| compound | space group | theory | result |
|---|---|---|---|
| hexagonal BaPdSb | P63/mmc, #194 | r2SCAN+rVV10 | bare intraband plasma frequency ħω_p 4.14 eV; minimum unscreened plasma energy over polarizations 1.01 eV; energy of the lowest plasmon mode 2.89 eV; spectral width of the transmission window above the plasmon 0.00 eV; localized surface plasmon resonance quality factor −ε_1/ε_2 at 633 nm 0.08; absorptance averaged over the solar spectrum in the opaque limit 50 % |
| C22H26N4O2S2 | P-1 | r2SCAN+rVV10 | average partial charge on carbon by Bader partitioning 0.22 e; average partial charge on hydrogen by Bader partitioning 0.11 e; average partial charge on oxygen by Bader partitioning -1.22 e; average partial charge on nitrogen by Bader partitioning -1.30 e; average partial charge on sulfur by Bader partitioning -0.04 e |
| Y2Pd2Sn | P4/mbm | DFT-r2SCAN | average partial charge on yttrium by Bader partitioning 1.70 e; average partial charge on palladium by Bader partitioning -1.35 e; average partial charge on tin by Bader partitioning -0.71 e |
| TcTeS | F-43m | DFT-r2SCAN | ΔH_f -0.59 eV/atom |
| orthorhombic Cs2PtSb2 | Cmcm, #63 | r2SCAN+rVV10 shifted to the HSE06 gap | calculated absorption edge offset above E_g 0.21 eV; absorption threshold for vertical transitions at α = 10 μm⁻¹ 1.52 eV; linear absorption coefficient (direct transitions, 589 nm) 34 per μm; ideal solar conversion efficiency of a 0.5 micron thick PV cell without phonon-assisted absorption 26.9 % |
| triclinic C14H15NO2S | P-1, #2 | r2SCAN+rVV10 | electron effective mass along a direction 16° from [11−1] 6.5 m_0; electron effective mass at 12° from the b axis 11 m_0; electron effective mass along a direction 18° from [101] 29 m_0 |
| triclinic InPO4·H2O | P-1, #2 | DFT-r2SCAN | compression modulus 65 GPa |
| monoclinic Ni3Pt2Ga2 | C2/m, #12 | DFT-r2SCAN | average QTAIM atomic volume of Ni 10.9 Å^3; average QTAIM atomic volume of Pt 18.3 Å^3; average QTAIM atomic volume of Ga 10.9 Å^3 |
| Sc2BiTe | Pbcm | r2SCAN+rVV10 | electronic density of states at the Fermi level N(E_F) 0.49 per eV per atom |
| monoclinic Tl3Sr2UTe6 | C2/m, #12 | r2SCAN+rVV10 | average electron effective mass 4.60 m_0 |
| monoclinic RbUOSe2 | P21/m, #11 | r2SCAN+rVV10 shifted to the HSE06 gap | refractive index at 589 nm in a direction 23° from the a axis 2.06; index of refraction at 589 nm for light polarized 39° from the c-axis 2.24; refractive index n along [010] at λ = 589 nm 2.44 |
| monoclinic Y4Ga2O9 | P21/c, #14 | DFT-r2SCAN | average electron effective mass 0.50 m_0 |